r2SCAN on HSE06 geometries predicts that Zr at the Al position neighboring Hf at the Al position in wurtzite AlN [P63mc] (charge +1, spin 1/2, about C1 symmetry, nucleus: Al with 4 N at 1.87 to 1.91 Å, 3.09 Å from the atom with the most spin) has an e²qQ/h of ²⁷Al of -3.30 MHz and a Voronoi atomic spin population ρ of 0.066 electrons.
HSE predicts that Rh at the Al position in sapphire (Al2O3) (charge +1, spin 1/2, about C1 symmetry, nucleus: Al with 6 O at 1.82 to 2.05 Å, 2.7 Å from the atom with the most spin) has an e²qQ/h of ²⁷Al of 6.48 MHz, a quadrupolar asymmetry parameter ηQ of 0.01, a Voronoi atomic spin population ρ of 0.001 electrons, a local s-channel spin population (PAW-sphere projection) of 0.001 electrons and a d-orbital spin population in the atom's PAW sphere of -0.001 electrons.